DFT results

| Compound | Symmetry | Case | Theory | Remark | a_iso(¹⁷O) [MHz] | Anisotropic part b of the ¹⁷O hyperfine interaction (A∥ = a_iso + 2b) [MHz] |
|---|---|---|---|---|---|---|
| orthorhombic HfO2 | Pca2_1 | Lu on the Hf site, charge +1, spin 1, about C1 symmetry, nucleus: O with 2 Hf at 2.02 to 2.13 Å and 1 Lu at 2.39 Å, 2.96 Å from the atom with the most spin | r2SCAN on HSE06 geometries | a lower, rearranged state exists; the electron may be partly the host's own; in a test radical the isotropic part was over 25% off the all-electron value | -28.7 | -30.2 |